Calculated properties

compound & space group & system & functional & remark & energy of substitution [eV] \\
\hline
In2PAs & P3m1, No. 156 & antimony-for-phosphorus substitution (site 3 of 4), 1 in 12 & OFR2 & doubtful: it includes the strain energy of another functional's geometry & 0.41 \\